DFT results

HSE06 run on 2H-cuprous aluminate (P6₃/mmc, hexagonal), Bi substitutional on Al, substituted fraction x = 1/8 finished: calculated width of the largest electronic gap close to EF = 2.498 eV, calculated HOMO-LUMO gap = 2.498 eV
HSE06 run on tetragonal InMgRh₂ (P4/mmm, no. 123), neutral In vacancy defect (v(In)), 32 atoms/cell finished: electronic DOS in a window of about ±0.4 eV centered on the Fermi energy = 0.352 states/eV per atom
PBEsol run on CaLa (P4/nmm), (110) surface, 7.9 Å film finished: electronic DOS in a window of about ±0.2 eV centered on the Fermi energy = 1.442 states/eV per atom
vdW-DF-cx run on BaTiF6 (R-3m), (11-20) surface, 7.4 Å film finished: conduction band minimum below the vacuum level = 4.1 eV
PET-OMat-S (machine-learned potential) run on tetragonal ordered Ba₀.₅Sr₀.₅Ga₃Al₀.₂₅In₀.₇₅ (I4mm, no. 107) finished: transverse elastic wave velocity in the polycrystal = 1.625 km/s, ΘD (elastic) = 187.7 K
r2SCAN+rVV10 run on triclinic MoNbS₂Se₂ (P1̄, no. 2), neutral Nb vacancy defect (v(Nb)), 24 atoms/cell finished: mean outward displacement of first-shell atoms from the defect site = 0.090 Å, displacement d_max of the most displaced host atom = 0.625 Å
DD-r2SCANH run on Mg2SiO4 (Cmc21), Pd substituting for Si, 16.7% Pd finished: calculated width of the largest electronic gap close to EF = 5.121 eV, calculated HOMO-LUMO gap = 5.121 eV [measured: undoped Mg2SiO4 (forsterite, Pnma): band gap = 8.4 eV (single crystal)]
HSE06 run on MgCuAs (P63mc), (10-10) surface, 7.1 Å film finished: conduction band minimum below the vacuum level = 4.1 eV
PBEsol run on orthorhombic Al₂BaGe₂ (Fmmm, no. 69) finished: unit-cell edge length a = 6.049 Å, unit-cell edge length b = 6.059 Å, c-axis length = 12.36 Å, mass per unit volume = 4.934 g/cm³, average nearest-neighbour interatomic distance = 2.770 Å, average distance from Ba to its 16 nearest neighbors = 3.592 Å
HISS run on Mg14ZrAl (Amm2), Pb substituting for Mg (site 5 of 7), 1 in 28 finished: electronic DOS in a window of about ±0.4 eV centered on the Fermi energy = 0.388 states/eV per atom
rVV10 run on Hf4SnSe8Te2 (P3m1), Br substituting for Te (site 1 of 2), 1 in 6 finished: electronic DOS in a window of about ±0.4 eV centered on the Fermi energy = 0.208 states/eV per atom
HSE06 run on rhombohedral Ba₄BrHN₂(112̄0) surface (R3̄m, no. 166), slab thickness = 10.0 Å finished: E_surf = 0.5 J m⁻²
TM run on Ag₂AuMg₃, slab cut parallel to the (101) plane, thickness ≈ 9 Å, indexed as {310} in the underlying cubic cell finished: E_vac − EF = 3.7 eV
PBEsol run on Heusler AlNbRu₂, Pb-on-Nb substitution (Pb(Nb)), substituted fraction x = 1/8 finished: ΔE_sub = 2.7 eV
PBEsol run on orthorhombic AgAuGa₄La₂ (Amm2, no. 38) finished: longitudinal wave velocity of the polycrystalline aggregate = 4.073 km/s, transverse elastic wave velocity in the polycrystal = 2.277 km/s, ΘD (elastic) = 276.1 K
vdW-DF3-opt2 run on monoclinic ordered PbSnSe₀.₅TeS₀.₅ (Pm, no. 6) (remark: doubtful: it includes the strain energy of another functional's geometry) finished: mixing energy relative to Pb₂Sn₂SeTe₃ and Pb₂Sn₂SeS₃ in the R3m structure = 23.77 meV atom⁻¹